Simulation summary

formula & space group & functional & elastic Debye temperature θ$_D$ [K] \\
\hline
MgHg2ZnS4 & I-42m & DFT-PBEsol & 219.6 \\